1. low-density amorphous InGaZnO4 (5.53 g/cm³), O atom (bonded to 1 In, 1 Ga and 2 Zn at 1.85 to 2.28 Å), defect-free quenched configuration #1: HSE06 on r2SCAN geometries (remark: such values missed their lab check; a learned potential made the glass) ¹⁷O C_Q 3.12 MHz